DFT results

Compound & Space group & System & measured & Functional & Result \\
\hline
ordered TiGe$_{0.5}$Si$_{1.5}$ & C222 & under uniaxial strain of +1.2% in the [001] direction & - & MACE-MPA-0 (machine-learned potential) & volume 14.7 Å³ per atom \\
InGa3Se2S2 & P3m1 & +2% uniaxial strain along [11-20], other dimensions held & - & LDA & hole mass (harmonic mean over directions) 0.207 m_e \\
Pt$_3$Ni & Pm-3m & at the lattice parameters of Fe$_3$Ni & - & PBEsol & density of states within about 0.2 eV of the Fermi level 1.285 states/eV per atom; spin polarisation near the Fermi level -26.39 %; largest spin moment on one atom 0.378 μB \\
Si & - & - & shear modulus 64.1 GPa, Young's modulus 160 GPa (300 K, nominal value) & PET-MAD-S 1.6 (machine-learned potential) & shear modulus (Hill average) 56.01 GPa; Young's modulus (Hill average) 138.2 GPa; energy relative to the R-3 structure -223.4 meV/atom \\